- Li2Sc2CO2 (R-3m): DFT (PBEsol) static dielectric constant κ 46
- CrMo8O27 (Ama2): r2SCAN+U average volume per atom 13 Å3/atom
- InSbSe (Pnma): r2SCAN+rVV10 average volume per atom 30 Å3/atom
- N3 Si1 Ti4 (#194), (202̄3) slab: DFT (r2SCAN) γ_surf 2.0 J/m²